| formula | symmetry | system | functional | remark | migration barrier E_m (∥ [010]) [eV] | upper bound on the migration barrier for three-dimensional diffusion [eV] | highest saddle-point energy for solute jumps, relative to the most stable solute–vacancy pair [eV] |
|---|---|---|---|---|---|---|---|
| IrSi (iridium monosilicide) | Pnma | hafnium diffusing by the vacancy mechanism, substitutional on the Ir site, paired with an Ir vacancy, b < a < c setting | optB86b-vdW on r2SCAN geometries | not checked against measurements; activation energies built on it missed their lab check | 2.74 | 3.31 | 2.60 |